DFT results

We ran DFT-PBEsol on a (0 0 1) slab of tetrarooseveltite (BiAsO₄) (thickness t = 5.8 Å) and found that its surface energy σ is 0.53 J/m^2.

When a (1 1 0)-oriented ZrPtSi surface (space group F4̄3m, cubic) (thickness t = 8.7 Å) is calculated with DFT-PBE, the surface energy σ is 1.95 J/m^2.

We ran DFT-PBEsol on the (110) surface of ScInN2 (space group P4/mmm) (6.8 Å film) and found that its surface energy σ is 1.07 J/m^2.

When a (112̄0)-oriented Si₂CGe surface (space group P3m1, trigonal) (thickness t = 3.4 Å) is calculated with DFT-PBEsol, the surface energy σ is 0.52 J/m^2.

We ran DFT-PBEsol on the (100) surface of WMoN2 (space group Imm2) (5.7 Å film) and found that its surface energy σ is 2.15 J/m^2.

When the (010) surface of TaNbGa6 (space group C2/m) (5.7 Å film) is calculated with PET-OMAD-S (machine-learned potential), the surface energy σ is 1.59 J/m^2.

When a (1 1 0)-oriented BeFeNiSi surface (space group F4̄3m, cubic) (thickness t = 9.5 Å) is calculated with DFT-PBEsol (remark: doubtful), the surface energy σ is 2.42 J/m^2.

When a (112̄0)-oriented hexagonal delafossite CuScO₂ surface (thickness t = 4.8 Å) is calculated with DFT-PBE (remark: doubtful: it includes the strain energy of another functional's geometry), the surface energy σ is 1.21 J/m^2.

When a (0 0 1)-oriented beta-FeB surface (space group Pnma, orthorhombic) (thickness t = 5.9 Å) is calculated with PET-OMat-S (machine-learned potential), the surface energy σ is 2.82 J/m^2.

We ran DFT-r2SCAN on a (0 1 0)-oriented ZrTi₂N₃ surface (space group Immm, orthorhombic) (thickness t = 6.6 Å) (remark: doubtful: it includes the strain energy of another functional's geometry) and found that its surface energy σ is 1.48 J/m^2.

When a (101̄0)-oriented CoNi₂Si₆ surface (space group P3̄m1, trigonal) (thickness t = 13.1 Å) is calculated with PET-OMat-S (machine-learned potential), the surface energy σ is 1.47 J/m^2.

When the (110) surface of CoPt2Ni (space group Pmmm) (6.5 Å film) is calculated with EAM (force field), the surface energy σ is 2.38 J/m^2.

When a (1 0 0)-oriented ScNbO₄ surface (space group Pmn2₁, orthorhombic) (thickness t = 5.1 Å) is calculated with DFT-PBE (remark: doubtful: it includes the strain energy of another functional's geometry), the surface energy σ is 0.70 J/m^2.

When the (001) surface of C54 TiSi2 (space group Fddd) (8.5 Å film) is calculated with DFT-PBE (remark: doubtful: it includes the strain energy of another functional's geometry), the surface energy σ is 1.90 J/m^2.

We ran DFT-PBEsol on a (1 1 0)-oriented α-Li₂O surface (thickness t = 11.5 Å) (remark: doubtful: it includes the strain energy of another functional's geometry) and found that its surface energy σ is 1.01 J/m^2.

When the (100) surface of Ca3H2I4 (space group I4/mmm) (17.9 Å film) is calculated with MACE-MPA-0+D3(BJ) (machine-learned potential), the surface energy σ is 0.27 J/m^2.

We ran DFT (LDA) on the (001) surface of FeB-type HfSi (space group Pnma) (10.3 Å film) and found that its surface energy σ is 2.71 J/m^2.

When the (0001) surface of Sc2O3 (space group P-3m1) (16.6 Å film) is calculated with rigid-ion Morse (force field), the surface energy σ is 0.53 J/m^2.

We ran DFT-r2SCAN on a (112̄0)-oriented rhombohedral BiAlO₃ surface (thickness t = 10.7 Å) (remark: doubtful: it includes the strain energy of another functional's geometry) and found that its surface energy σ is 1.41 J/m^2.

We ran DFT-PBE on a (101̄0)-oriented Hf₂ZrTa₃N₆ surface (space group P6̄2m, hexagonal) (thickness t = 4.6 Å) and found that its surface energy σ is 2.33 J/m^2.

When a (0 0 1)-oriented WMoSi₄ surface (space group I4₁/amd, tetragonal) (thickness t = 3.9 Å) is calculated with DFT-PBEsol, the surface energy σ is 2.62 J/m^2.

Experiment gives SiO2 (phase not stated) a mean surface energy of 0.307 J/m² (silica). When a (1 0 0)-oriented alpha-cristobalite SiO₂ surface (space group P4₁2₁2, tetragonal) (thickness t = 5.0 Å) is calculated with MS2 (remark: doubtful: it includes the strain energy of another functional's geometry), the surface energy σ is 0.79 J/m^2.

When a (1 0 0)-oriented KLiZnS₂ surface (space group I4̄m2, tetragonal) (thickness t = 3.9 Å) is calculated with PBEsol+D3(BJ) (remark: doubtful: it includes the strain energy of another functional's geometry), the surface energy σ is 0.64 J/m^2.

When the (001) surface of W4GaS8 (space group F-43m) (14.7 Å film) is calculated with DFT-PBEsol (remark: doubtful: it includes the strain energy of another functional's geometry), the surface energy σ is 0.64 J/m^2.